Q: What does r²SCAN give for ordered Ta₀.₇₅Nb₀.₂₅S₂ [R3̄m] (remark: doubtful: it includes the strain energy of another functional's geometry)?
A: The ΔE_mix vs. R3̄m TaS₂ and R3̄m NbS₂ is -2.728 meV atom⁻¹.